Computed values

TbNi2Ge2 (100) surface [I4/mmm], d_slab = 4.0 Å / PBEsol / density of states within about 0.2 eV of the Fermi level: 2.107 states/eV per atom / spin polarisation near the Fermi level: -66.38 % / largest spin moment on one atom: 5.751 μB
Sc4HfAl2 (10-11) surface [R-3m], d_slab = 4.1 Å / r2SCAN+SOC / density of states within about 0.2 eV of the Fermi level: 1.761 states/eV per atom
TiMoSi4 (001) surface [C2/m], d_slab = 7.1 Å / r2SCAN+SOC / density of states within about 0.2 eV of the Fermi level: 0.537 states/eV per atom
Zr6C3N2 (110) surface [C2/m], d_slab = 4.7 Å / r2SCAN / density of states within about 0.2 eV of the Fermi level: 0.595 states/eV per atom
Nb5WMn4 (101) surface [P4/mmm], d_slab = 12.0 Å / r2SCAN / density of states within about 0.2 eV of the Fermi level: 0.579 states/eV per atom / spin polarisation near the Fermi level: 2.38 % / largest spin moment on one atom: 4.138 μB
Mg2RuGa (10-10) surface [P63/mmc], d_slab = 11.2 Å / HSE06 / density of states within about 0.2 eV of the Fermi level: 0.491 states/eV per atom
ScNiGa2 (010) surface [Cmcm], d_slab = 9.5 Å / HSE06 / density of states within about 0.2 eV of the Fermi level: 0.432 states/eV per atom
YPdGe2 (010) surface [P21/m], d_slab = 8.5 Å / optPBE-vdW / density of states within about 0.2 eV of the Fermi level: 0.495 states/eV per atom
MgAgBi, film, in (110) orientation,, ~12 Å thick, outermost Ag replaced by Hg / BEEF-vdW / density of states within about 0.2 eV of the Fermi level: 0.444 states/eV per atom
Fe5Co4 [I4/mmm] / PBEsol / density of states within about 0.2 eV of the Fermi level: 0.715 states/eV per atom / spin polarisation near the Fermi level: -53.96 % / largest spin moment on one atom: 2.706 μB
HfTaNb (11-20) surface [P3m1], d_slab = 11.7 Å / PBEsol / density of states within about 0.2 eV of the Fermi level: 1.425 states/eV per atom
Sc4CNO2 (100) surface [I4/mmm], d_slab = 9.0 Å / r2SCAN / density of states within about 0.2 eV of the Fermi level: 0.164 states/eV per atom
Nb3N2 [R-3c] / mBEEF / density of states within about 0.2 eV of the Fermi level: 0.499 states/eV per atom
Hf2NbAg [P4/mmm], (110) surface, 4.8 Å film / r2SCAN+D3(BJ)+SOC / density of states within about 0.2 eV of the Fermi level: 1.369 states/eV per atom
Ni4Zn (101) surface [I4/m], d_slab = 8.9 Å / r2SCAN / density of states within about 0.2 eV of the Fermi level: 0.906 states/eV per atom / spin polarisation near the Fermi level: -64.85 % / largest spin moment on one atom: 0.813 μB
Ti4CuSi4 (010) surface [C2/m], d_slab = 3.6 Å / r2SCAN / density of states within about 0.2 eV of the Fermi level: 1.053 states/eV per atom